Calculated properties

Formula; System; Method; Remark; EB(Zn 2p) − ⟨EB(Zn 2p, defect-free film)⟩ [eV]
InGaZnO₄ quenched into the amorphous state at 270 K ps⁻¹; "Zn atom (with a share of the trapped electrons; neighbours O at 1.91, 1.94 and 1.94 Å; nearest metal Zn at 2.42 Å; 3.64 Å from the defect) at interstitial H (charge -1; as a hydroxyl; nearest metals In at 2.7 Å, In at 2.8 Å, Ga at 3.2 Å, In at 3.5 Å and Zn at 3.5 Å)"; LAK ΔSCF on r2SCAN geometries; "not checked against measurements; a learned potential made the glass; it may ionize in a larger cell; metals trap two of the electrons, and in HSE06 such forms are almost never as stable as charge +1; without the cell's charged background, about 0.2 eV higher per unit of positive charge"; -0.72